## Ge (Fd-3m) with V on 1.56% of the Ge sites (6.8×10²⁰ cm⁻³), periodic array of neutral dopants, at the undoped r2SCAN lattice, no spin-orbit coupling, conduction band edge taken at L
LAK on r²SCAN geometries results
remark: not checked against measurements
height of the zone-center valley above the bottom of the conduction band in the pure host: 0.032 eV
Γ-valley energy relative to the conduction band edge (doped minus undoped): 0.009 eV
height of the valley at 0.81 of the Γ-to-X distance above the bottom of the conduction band in the pure host: 0.301 eV
(EΔ − Ec)_doped − (EΔ − Ec)_undoped for the conduction valley at k = 0.81 ΓX: 0.008 eV